Calculated properties

We ran DFT (r2SCAN) on a neutral Co vacancy in Mg2CoIr5B2 (P4/mbm, #127) (μ_Co at the Co-rich limit) and found that its formation energy E_f is 1.52 eV.

When Ba4Sr4Bi3SbTe2 (C2, #5) is calculated with hybrid DFT (HSE06), the theoretical band gap E_g is 1.62 eV.

When Mo15Sn2Bi3 (P4/mmm, #123) is calculated with r2SCAN+rVV10, the V/N is 19.1 A^3/atom.

When LiPt5Cu3(0001) surface (P-3m1, #164) is calculated with DFT (r2SCAN), the specific surface energy is 0.94 J/m2.

We ran DFT (r2SCAN) on Ca3(AsO4)2 (R-3m) and found that its elastic shear modulus is 20 GPa and its tensile modulus is 56 GPa.

We ran DFT (r2SCAN) on L12 ZrRh3 and found that its incompressibility is 230 GPa.

We ran hybrid DFT (HSE06) on Rb2AgVSe4 (Fddd, #70) and found that its theoretical band gap E_g is 1.98 eV.

When CuVMoS4 (P21/c) is calculated with DFT (r2SCAN) (remark: with most of the surface rearranged), the weighted surface energy of the Wulff shape is 0.86 J/m2, the area fraction of the dominant facet family in the Wulff shape is 35 %, the Wulff shape flatness is 1.78, the equilibrium crystal shape (ECS) elongation is 1.03, the sphericity of the equilibrium crystal shape is 0.88 and the energy of formation for a particle 5 nanometres in size is -0.765 eV per atom.